First-principles data

Crystal  Symmetry  Case  Method  Remark  Result
TaN  P-62m  Ga migration by the vacancy mechanism, on Ta's site, paired with a vacancy of Ta, rich limits set by the pure elements or spontaneous vacancies, ignoring other compounds  optB86b-vdW on r2SCAN geometries  the same calculation in r2SCAN missed its lab check; may not be converged with the cell's size; diffusion in real samples may be far faster  Ea for diffusion, equilibrium cv, Ta-rich 7.36 eV; Ea for diffusion, equilibrium cv, N-rich 4.68 eV
titanium disilicide (TiSi2)  Cmcm, orthorhombic  vacancy-assisted gold migration, replacing silicon, paired with a silicon vacancy, axes a < c < b, rich limits from the pure elements or spontaneous vacancy formation, competing compounds not considered  r²SCAN  this method missed its lab check; diffusion in real samples may be far faster  Ea for diffusion, equilibrium cv, Ti-rich 1.26 eV; Ea for diffusion, equilibrium cv, Si-rich 1.97 eV